When Sn on Si's site in zinc-blende GeSi (F-43m) (ordered model, neutral, 1e20 defects/cm³, 300 K, relaxation-time approximation) is calculated with PBEsol (partly with r2SCAN force constants) + T-matrix and Boltzmann transport (remark: the same calculation in r2SCAN missed its lab check; the real, disordered material conducts heat much less well), the 50% accumulation frequency of the lattice thermal conductivity is 1.4 THz and the MFP at the 50% point of the phonon thermal conductivity accumulation function is 510 nm. When gaseous CClBr3 (name: tribromochloromethane) is calculated with ωB97X-D3(BJ), the R_C–Cl is 1.752 Å, the distance from the carbon centre to a ligand bromine atom is 1.923 Å, the bond angle ∠(Br–C–Br) is 109 deg and the ∠Br–C–Cl is 110 deg. We ran a collision-limit estimate on PBE0-D3(BJ) on the gas-phase reaction SnH3(OtBu) → SnH2(OtBu) + H (remark: not checked against measurements) and found that its maximum possible log10 k∞ at 200 °C, k∞ in s⁻¹ is -15.9, its maximum possible log10 k∞ at 300 °C, k∞ in s⁻¹ is -10.1 and its maximum possible log10 k∞ at 400 °C, k∞ in s⁻¹ is -6.1. When the reaction Mo(PhEt)2 → Mo(PhEt)* + PhEt* (Mo(PhEt)2 = bis(ethylbenzene)molybdenum) at a full inhibitor layer of bis(dimethylamino)dimethylsilane (bound by SiMe2(NMe2)2 → SiC4H12N* + C2H6N*; 1.1 per nm²) on clean TiN(100) surface (1.78 nm² cell, gas at 10 Pa) is calculated with transition-state theory on r2SCAN+rVV10 (remark: not checked against measurements; a structure isn't fully relaxed; from a constrained structure, not a true saddle; the final products' energy is unknown; with estimated vibrations), the log10 of the net turnover frequency in s⁻¹ at 150 °C, neglecting competing reactions is -45.7, the log10 of the net turnover frequency in s⁻¹ at 250 °C, neglecting competing reactions is -37.3 and the log10 of the net turnover frequency in s⁻¹ at 350 °C, neglecting competing reactions is -31.6.